Within r²SCAN, a 4H-SiC crystal grown at 2175 °C (anion share 1) with Al incorporated at 10^20 cm⁻³ is found to have a log10 of the hole concentration in cm⁻³ of 19.40, a log₁₀(compensating charge density/cm⁻³) of 15.14 and a supersaturation Δμ of -0.661 eV.